Task: estimate the PBE result for TaNbN₂ [P6̄].
Answer: crystal density 10.90 g/cm^3, mean nearest-neighbour distance 2.093 Å, a-axis lattice constant 5.229 Å, lattice parameter c 5.828 Å and average distance from Nb to its 3 nearest neighbors 2.095 Å

Task: estimate the PBEsol result for SrPbCl₄(112̄0) [R3̄m] (10.0 Å thin film).
Answer: VBM depth below vacuum 6.86 eV

Task: estimate the PBE result for LaRhSi₃(100) [I4mm] (12.7 Å thin film).
Answer: electron work function 3.96 eV

Q: What does HSE06@PBE give for a neutral vacancy on the oxygen sublattice (site 2 of 6) in HfZr₃O₈ [Pmm2] (24-atom supercell)?
A: The calculated largest gap near E_F is 3.536 eV and the calculated E_gap (HOMO-LUMO) is 1.976 eV.

Task: estimate the PBE result for Heusler TiCo₂Sn(110) (4.3 Å thin film).
Answer: total magnetic moment per atom 0.03 μB/atom

Task: estimate the r2SCAN result for EuSrO₂(110) [P4/mmm] (10.3 Å thin film) (remark: doubtful: it includes the strain energy of another functional's geometry).
Answer: E_surf 0.61 J/m^2

Task: estimate the PBEsol result for a 2D sheet of SnSb₂Te₄.
Answer: calculated largest gap near E_F 0.581 eV and calculated E_gap (HOMO-LUMO) 0.581 eV

Q: What does AM05 give for indium substituting for zinc in Cd₂ZnTe₃ [P3m1] (substitution level 1/4)?
A: The substitution energy E_sub is 0.39 eV.